DFT results

When Hg₃PbTe₄ in Pm3̄m, no. 221 is calculated with vdW-DF2, the ΔEf is -0.1 eV atom⁻¹. When Ti₅IrGa₂ in I4/mmm, no. 139 is calculated with optB88-vdW (remark: doubtful: it includes the strain energy of another functional's geometry), the ΔEf is -0.5 eV atom⁻¹.